{"formula": "Al2SiO5 with an amorphous structure", "case": "one He atom, at one cell's lowest site, centred 2.62 Å from the nearest atom of the undisturbed glass, closest contact He to O 2.64 Å", "xc": "r2SCAN on r2SCAN+rVV10 geometries", "remark": "not checked against measurements; a learned potential made the glass", "E_sol (vs. free gas, < 0 if bound) [eV]": 0.07}
{"formula": "bond scission in a free Ta(SH)4 molecule to form Ta(SH)3 and SH", "xc": "ωB97M-V//ωB97X-D3(BJ)", "remark": "not checked against measurements; a ground state's spin is unsure", "energy required to break the bond at T = 0 K [eV]": 3.66}
{"formula": "single Rh adatom at a densely packed step edge of Mo(110)", "xc": "r2SCAN+rVV10", "remark": "this method missed its lab check on barriers; the slab's magnetism may be an artefact", "hop barrier on the terrace at the top of the step [eV]": 0.730, "migration barrier along the step bottom, by hopping [eV]": 0.519, "hopping barrier for interlayer transport down the step, measured from the upper-edge site [eV]": 1.154, "ES barrier for descent by hopping, E_saddle(step) − E_saddle(terrace) [eV]": 0.721, "step-descent barrier by exchange, from the upper step edge [eV]": 1.029, "Schwoebel barrier for exchange at the step edge (descent saddle less terrace saddle) [eV]": 0.595}
{"formula": "Ti at the (11-22)[1-100] symmetric tilt grain boundary in hcp Ru", "case": "substituting on the most open Ru site, one solute atom per 0.95 nm²", "xc": "DFT-r2SCAN", "remark": "this method missed its lab check", "solute binding energy relative to a substitutional site in bulk Ru, negative if bound [eV]": -0.28}
{"formula": "HfSiO4 with an amorphous structure", "case": "one N2 molecule, at one cell's bottleneck, in a ring of 3 Hf, 4 Si and 7 O atoms, centred 1.52 Å from the nearest atom of the undisturbed glass, closest contact N to Hf 2.27 Å, at the transition state", "xc": "r2SCAN+rVV10", "remark": "a learned potential made the glass", "sum of the net Bader charges of the molecule's atoms [e]": -0.08, "molecular bond length [Å]": 1.107, "maximum displacement magnitude among the glass matrix atoms [Å]": 0.98, "deformation energy of the glass [eV]": 1.57}
{"formula": "the gas-phase abstraction Rh(Me-amd)(CO)2 + H → Rh(CH3NC(CH3)NCH2)(CO)2 + H2", "case": "Me-amd: N,N'-dimethylacetamidinate", "xc": "ωB97X-D3(BJ)", "molar activation entropy from infinitely separated reactants along the doublet reaction path at 1 bar and 298 K [J/(mol K)]": -99.5, "ΔZPVE from the separated reactants to the doublet TS [kJ mol⁻¹]": -5.8}
{"formula": "short-circuited W(110)/Hf0.5Zr0.5O2(001)/W(110) capacitor with a polar Pca2_1 film", "case": "8 cation planes thick, ordered alloy, bcc W strained to fit the film, abrupt single-domain model, polarization counted from cubic fluorite, with 1/6 O added for each outermost cation at its top interface, polarized toward the top interface", "xc": "TASK on r2SCAN+rVV10 geometries", "remark": "not checked against measurements", "Φ_n(top interface) − Φ_n(stoichiometric top interface) [eV]": -0.03}
{"formula": "gaseous WO", "case": "name: tungsten monoxide", "xc": "r2SCAN-D4//ωB97X-D3(BJ)", "remark": "not checked against measurements; includes a large, rough spin-orbit shift", "vertical detachment energy (VDE) of the anion [eV]": 1.27}